the Ru-Ni-Pt compound RuNi2Pt3 in No. 38 was studied in DFT-r2SCAN, where its computed band gap equals 0.00 eV. Within DFT-HSE06, the (11-20) surface plane of YCuP (yttrium copper phosphide) in No. 187 (9.7 Å film) is found to have a computed band gap of 0.00 eV.